Calculated properties

W3GeV5 (#42) by DFT-PBE → formation energy from the elements -0.04 eV/atom
Ba3CdNb2O9 (#164) by DFT-PBE → formation energy from the elements -2.68 eV/atom
InGaAl2Sb4 (#25) by DFT-PBEsol → formation energy from the elements -0.10 eV/atom
ScAl2GaO6 (#146) by SevenNet-l3i5 (machine-learned potential) → formation energy from the elements -2.81 eV/atom
fluorite-type LaH2 (Fm-3m), started as I4/mmm by PW91 → formation energy from the elements -0.65 eV/atom; vs experiment: formation enthalpy = -48.3 kcal/mol (298 K)
HoCoGe (#62) by DFT-PBE → formation energy from the elements -0.67 eV/atom
InB2N3 (#12) by DFT (LDA) (remark: doubtful: it includes the strain energy of another functional's geometry) → formation energy from the elements -0.80 eV/atom
TaWS2Te2, free-standing 2D crystal by DFT (LDA) (remark: doubtful: it includes the strain energy of another functional's geometry) → formation energy from the elements -0.55 eV/atom
CrSi2 (#225) by WC → formation energy from the elements 0.16 eV/atom; vs experiment: CrSi2 (P6222): formation enthalpy = -80 kJ/mol (298 K)
Ga3InP3Sb (Pmm2) by PBE+D2 (remark: doubtful: it includes the strain energy of another functional's geometry) → formation energy from the elements -0.20 eV/atom
Ca2FeNbO6 (#11) by PBE+U → formation energy from the elements -2.94 eV/atom
Ba6SnPbO2 (#225) by SevenNet-0 (machine-learned potential) → formation energy from the elements -1.45 eV/atom